DFT results

Crystal; Space group; Theory; Surface energy σ [J m-2]
(010) Mo₂B surface; Fddd, no. 70; r2SCAN; 3.15